Simulation summary

## ZrMoO₅ (C2/c)
DFT-r2SCAN results
mass density: 3.84 g/cc
ΔE vs. competing phases: 88 meV/atom
cohesive energy: 6.33 eV per atom

## Ba₄MgSi₂N₆ (Fddd)
DFT-r2SCAN results
mass density: 5.18 g/cc
ΔE vs. competing phases: -13 meV/atom
cohesive energy: 4.84 eV per atom

## Y6Sb5Te (C2/m)
DFT-r2SCAN results
mass density: 5.89 g/cc
ΔE vs. competing phases: -5 meV/atom
cohesive energy: 4.77 eV per atom
density of states at the Fermi level: 0.20 per eV per atom

## CuGeSiP₃ (Cc)
DFT-r2SCAN results
mass density: 3.86 g/cc
ΔE vs. competing phases: 0 meV/atom
cohesive energy: 3.97 eV per atom

## Nb3Mo2 (I4/mmm)
DFT-r2SCAN results
mass density: 9.23 g/cc
ΔE vs. competing phases: -1 meV/atom
cohesive energy: 6.23 eV per atom
density of states at the Fermi level: 0.63 per eV per atom

## Li₂Sr₂Nb₃O₁₀ (I4/mmm)
DFT-r2SCAN results
mass density: 5.03 g/cc
ΔE vs. competing phases: 10 meV/atom
cohesive energy: 6.19 eV per atom
density of states at the Fermi level: 0.19 per eV per atom

## LiCu₂SbS₄ (I4̄2m)
r2SCAN+rVV10 results
mass density: 4.03 g/cc
ΔE vs. competing phases: 18 meV/atom
cohesive energy: 3.65 eV per atom

## MnGe₂Se₄ (R3̄m)
r2SCAN+rVV10 results
mass density: 5.62 g/cc
ΔE vs. competing phases: 32 meV/atom
cohesive energy: 3.63 eV per atom
density of states at the Fermi level: 0.26 per eV per atom

## Ti₃V (Pmmn), spin-restricted
DFT-r2SCAN results
mass density: 4.99 g/cc
cohesive energy: 4.59 eV per atom
density of states at the Fermi level: 0.961 per eV per atom

## ScIn(BO3)2 (R-3)
DFT-r2SCAN results
mass density: 4.49 g/cc
ΔE vs. competing phases: -3 meV/atom
cohesive energy: 6.37 eV per atom

## PbPo (Fm-3m)
r2SCAN+rVV10 results
mass density: 9.51 g/cc
ΔE vs. competing phases: -144 meV/atom
cohesive energy: 3.10 eV per atom
measured: density = 9.6 g/cm³ (halite)

## minrecordite (CaZn(CO₃)₂)
r2SCAN+rVV10 results
mass density: 3.54 g/cc
ΔE vs. competing phases: 6 meV/atom
cohesive energy: 5.69 eV per atom
measured: density = 3.45 g/cm³ (minrecordite, given as specific gravity)